First-principles data

compound, system, functional, remark, C_Q (e²qQ/h) of ¹¹⁵In [MHz]
a-In–Ga–Zn–O with cation ratio In:Ga:Zn = 3:1:2, "In atom (bonded to 6 O; 3.31 Å from the defect) at interstitial H (charge -1; as H on metal; nearest metals Zn at 1.6 Å, In at 2.1 Å, Zn at 2.6 Å, Zn at 2.7 Å and Zn at 3.1 Å)", HSE06 on r2SCAN geometries, "such values missed their lab check, which had only other elements; a learned potential made the glass; usually not the lowest form at this charge", -236